First-principles data

## Cu<sub>2</sub>PdCl<sub>4</sub> (P4/mcc, #124)
r2SCAN+rVV10 results
calculated band gap: 0.05 eV

## Ga<sub>6</sub>Te<sub>7</sub>I<sub>4</sub> (Imm2, #44)
DFT-HSE06 results
calculated band gap: 1.28 eV